Q: What does DFT (r2SCAN) give for Mg2SiGeP2As2 in P1, No. 1 (P1 order with 50% unlike pairs)?
A: The volume is 22.6 Å³ per atom.

Task: estimate the DFT (PBEsol) result for CoSnTe in P2_1/c, No. 14.
Answer: reflectance at 589 nm 53.90 %, refractive index at 589 nm 4.764, extinction coefficient at 589 nm 2.848, refractive index at 193 nm 1.065 and extinction coefficient at 193 nm 2.379

Q: What does DFT (r2SCAN) give for Au5Pd in P4/mmm, No. 123?
A: The formation energy is -0.05 eV per atom.

Task: estimate the DFT (PBEsol) result for Sr2TiBiO6 in R-3, No. 148.
Answer: volume 13.6 Å³ per atom

Q: What does hybrid DFT (HSE06) give for SrCu2GeS4 in P3_221, No. 154 (+3% uniaxial strain along [11-20])?
A: The lattice constant a is 6.174 Å, the lattice constant c is 15.17 Å, the density is 4.060 g/cm³, the mean distance to the nearest neighbour is 2.357 Å, the shortest distance from Sr to its first shell of neighbours is 3.103 Å and the longest distance from Sr to its first shell of neighbours is 3.940 Å.
Experimentally, unstrained SrCu2GeS4 (trigonal) has a density of 4.12 g/cm³ (calculated from X-ray cell).

Task: estimate the MS-PBEl result for Sc2SiSe in R-3m (-1.5% uniaxial strain along [11-20]).
Answer: density of states within about 0.2 eV of the Fermi level 0.211 states/eV per atom and mean Fermi velocity 5.296 10⁵ m/s

Q: What does DFT (r2SCAN) give for PbZn3S4 in R3m, No. 160 (on the lattice of PbZn3Se4)?
A: The hole mass (harmonic mean over directions) is 0.555 m_e.

Task: estimate the DFT (PBEsol) result for K5CuO2Te in P4/mmm.
Answer: calculated band gap 1.12 eV

Q: What does DFT (r2SCAN) give for Sr2AgPd3Al4 in P-4m2?
A: The lattice constant a is 4.532 Å, the lattice constant c is 9.993 Å, the density is 5.746 g/cm³ and the mean distance to the nearest neighbour is 2.712 Å.

Q: What does DFT (r2SCAN) give for Pt7Ge3Si in P-6m2, No. 187 (remark: doubtful: it relaxed to a cell whose proportions differ from the given one's by over 8%)?
A: The volume is 16.1 Å³ per atom.

Q: What does DD-r2SCANH give for Cs2CeI6 in P-3m1?
A: The calculated smallest direct gap is 2.736 eV.

Task: estimate the DFT (PBEsol) result for Mn2V3Pt2Ni3 in P4/mmm, No. 123.
Answer: volume 12.5 Å³ per atom